A free-standing 2.35 nm thick (112) film of Al3Hf (I4/mmm) (D022 structure, 10 atomic layers, 300 K, current along [1-10]) was studied in RPBE on rescaled r2SCAN geometries (remark: not checked against measurements), where its conductance per unit width in the ballistic limit (Fermi energy shifted by -0.2 eV) equals 9.01 G₀/nm, its conductance per unit width in the ballistic limit (Fermi energy shifted by -0.1 eV) equals 8.83 G₀/nm, its conductance per unit width in the ballistic limit (Fermi energy shifted by +0.1 eV) equals 7.50 G₀/nm and its conductance per unit width in the ballistic limit (Fermi energy shifted by +0.2 eV) equals 7.85 G₀/nm. A self-supporting film (orientation (101), thickness 0.75 nm) of tetragonal CuAl2 (#140) (atomic layers: 12, termination: Al on Cu (both surfaces), as-cut outer layer spacing: 0.34 Å, adsorbate: Cl (ordered, top surface), coverage: 4.3 atoms/nm², temperature: 300 K, current direction: [010]) was studied in RPBE on rescaled r2SCAN geometries (remark: not checked against measurements), where its conductance per unit width in the ballistic limit (Fermi energy shifted by -0.2 eV) equals 5.69 G₀/nm, its conductance per unit width in the ballistic limit (Fermi energy shifted by -0.1 eV) equals 5.79 G₀/nm, its conductance per unit width in the ballistic limit (Fermi energy shifted by +0.1 eV) equals 6.40 G₀/nm and its conductance per unit width in the ballistic limit (Fermi energy shifted by +0.2 eV) equals 5.73 G₀/nm. Within RPBE on rescaled r2SCAN geometries, a self-supporting film (orientation (100), thickness 1.1 nm) of cubic AuAl2 (#225) (7 atomic planes, both outermost planes Al, [001] transport at 300 K) (remark: not checked against measurements) is found to have a conductance per unit width in the ballistic limit (Fermi energy shifted by -0.2 eV) of 12.2 G₀/nm, a conductance per unit width in the ballistic limit (Fermi energy shifted by -0.1 eV) of 11.7 G₀/nm, a conductance per unit width in the ballistic limit (Fermi energy shifted by +0.1 eV) of 11.4 G₀/nm and a conductance per unit width in the ballistic limit (Fermi energy shifted by +0.2 eV) of 11.2 G₀/nm. Within PBEsol on rescaled r2SCAN geometries, a self-supporting film (orientation (10-10), thickness 2.99 nm) of trigonal Pt2Al3 (#164) (25 atomic planes, both outermost planes Al, [0001] transport at 300 K) (remark: not checked against measurements) is found to have a width-normalised Sharvin conductance G_Sh/W of 10.3 G₀/nm, a G_ballistic/A of 0.266 ×10¹⁵ S/m², a ballistic G/A as a fraction of the bulk value of 0.807 and a ratio of electrical conductivity to that of the bulk for a common constant relaxation time of 0.728. A self-supporting film (orientation (112), thickness 1.13 nm) of tetragonal NbAs (#109) (10-atomic-layer slab with inequivalent surfaces, ordered O overlayer adsorbed on the Nb-terminated top at a coverage of 3.2 atoms nm⁻², current in the [11-1] direction at 300 K) was studied in RPBE on rescaled r2SCAN geometries (remark: not checked against measurements; functionals differ widely on its moments), where its conductance per unit width in the ballistic limit (Fermi energy shifted by -0.2 eV) equals 1.27 G₀/nm, its conductance per unit width in the ballistic limit (Fermi energy shifted by -0.1 eV) equals 2.13 G₀/nm, its conductance per unit width in the ballistic limit (Fermi energy shifted by +0.1 eV) equals 2.15 G₀/nm and its conductance per unit width in the ballistic limit (Fermi energy shifted by +0.2 eV) equals 2.63 G₀/nm. Within PBEsol + non-self-consistent spin-orbit coupling on rescaled r2SCAN geometries, a self-supporting film (orientation (112), thickness 0.66 nm) of tetragonal NbP (#109) (6-atomic-layer slab with inequivalent surfaces, ordered O overlayer adsorbed on the Nb-terminated top at a coverage of 3.4 atoms nm⁻², current in the [1-10] direction at 300 K) (remark: not checked against measurements) is found to have a width-normalised Sharvin conductance G_Sh/W of 1.97 G₀/nm, a G_ballistic/A of 0.234 ×10¹⁵ S/m², a ballistic G/A as a fraction of the bulk value of 3.63 and a ratio of electrical conductivity to that of the bulk for a common constant relaxation time of 1.34. Within PBEsol on rescaled r2SCAN geometries, a free-standing 0.41 nm thick (10-11) film of VSi2 (P6222) (9 atomic layers, both faces Si-terminated and cut 0.60 Å above the next Si layer, 300 K, current along [1-210]) (remark: not checked against measurements; very sensitive to the Fermi level) is found to have a width-normalised Sharvin conductance G_Sh/W of 1.84 G₀/nm, a G_ballistic/A of 0.350 ×10¹⁵ S/m², a ballistic G/A as a fraction of the bulk value of 0.814, a ratio of electrical conductivity to that of the bulk for a common constant relaxation time of 0.892 and a majority-spin fraction of the ballistic conductance of 50 %. Within r2SCAN on rescaled PBEsol geometries, a self-supporting film (orientation (111), thickness 1.13 nm) of cubic Pt (#225) (5 atomic layers thick, top surface covered by an ordered hydrogen overlayer at 7.5 atoms nm⁻², T = 300 K, current ∥ [1-21]) (remark: not checked against measurements) is found to have a width-normalised Sharvin conductance G_Sh/W of 24.0 G₀/nm, a G_ballistic/A of 1.63 ×10¹⁵ S/m², a ballistic G/A as a fraction of the bulk value of 0.793, a ratio of electrical conductivity to that of the bulk for a common constant relaxation time of 0.572 and a ballistic conductance normalised by that of the bare film for the same transport direction of 0.918. Within PBEsol + non-self-consistent spin-orbit coupling on rescaled r2SCAN geometries, a self-supporting film (orientation (110), thickness 1.11 nm) of cubic TaC (#225) (7-layer slab at 300 K, current in the [001] direction) (remark: not checked against measurements) is found to have a width-normalised Sharvin conductance G_Sh/W of 10.2 G₀/nm, a G_ballistic/A of 0.719 ×10¹⁵ S/m², a ballistic G/A as a fraction of the bulk value of 0.758 and a ratio of electrical conductivity to that of the bulk for a common constant relaxation time of 0.450. Within RPBE on rescaled r2SCAN geometries, a self-supporting film (orientation (001), thickness 3.12 nm) of tetragonal WSi2 (#139) (24 atomic layers thick, terminated on each side by Si 1.29 Å above the next W plane before relaxation, current in the [110] direction at 300 K) (remark: not checked against measurements) is found to have a width-normalised Sharvin conductance G_Sh/W of 8.29 G₀/nm, a G_ballistic/A of 0.204 ×10¹⁵ S/m², a ballistic G/A as a fraction of the bulk value of 1.53 and a ratio of electrical conductivity to that of the bulk for a common constant relaxation time of 1.20. Within PBEsol on rescaled r2SCAN geometries, a self-supporting film (orientation (001), thickness 1.91 nm) of orthorhombic RhSi (#62) (24 atomic layers thick, terminated on each side by Si 0.93 Å above the next Rh plane before relaxation, current in the [100] direction at 300 K) (remark: not checked against measurements) is found to have a width-normalised Sharvin conductance G_Sh/W of 2.84 G₀/nm, a G_ballistic/A of 0.116 ×10¹⁵ S/m², a ballistic G/A as a fraction of the bulk value of 0.968 and a ratio of electrical conductivity to that of the bulk for a common constant relaxation time of 0.886.